Crystal  Symmetry  Case  Functional  Theoretical band gap [eV]  expt.
AgBiF<sub>4</sub>  #65  -  GW (G₀W₀@PBE)  4.0  -
Y2Sc3N5  C2/m  +3% biaxial strain in the (100) plane, other dimensions held  r²SCAN  0.5  -
Ba<sub>2</sub>AlVO<sub>6</sub>  #25  -  PBEsol  0.5  -
zircon-type LaPO<sub>4</sub>  -  -  HSE06@PBE  7.9  LaPO4 (P21/c): band gap 8.7 eV